At the PBEsol+D3(BJ) level, Na2Ca2SbBi in P4mm (remark: doubtful) shows a direction-averaged hole mass mh (harmonic mean) of 0.967 m_0.
At the PET-OMat-S (machine-learned potential) level, monoclinic FeCo₂Ni₅ in P2/m shows a G_Hill of 91.38 GPa, a modulus of elasticity (Hill average) of 235.0 GPa, a maximum zone-centre vibrational frequency of the computational cell of 273.4 cm-1, an E_mix (ref. Co₃Ni₅ and Fe₃Ni₅, both P2/m) of -5.127 meV/atom, a Poisson's ratio (Voigt–Reuss–Hill average) of 0.286 and a longitudinal acoustic velocity (polycrystalline average) of 5.855 km/s.
According to DFT (PBEsol), tetragonal Ir₆SiGe in I-42m (uniaxial [001] strain of +2.25%, laterally clamped) has a lowest zone-centre optic mode frequency (negative when imaginary) of 60.69 cm-1.
According to HSE06 hybrid DFT, rhombohedral Ti₂CAs in R-3m (remark: doubtful: it includes the strain energy of another functional's geometry) has a ΔE (vs. P63/mmc phase) of 99.98 meV/atom.